At the GGA-PBE level, cubic NiSi2 (110) in No. 225 (thickness t = 5.7 Å) shows a density of states within about 0.2 eV of the Fermi level of 0.506 states/eV per atom.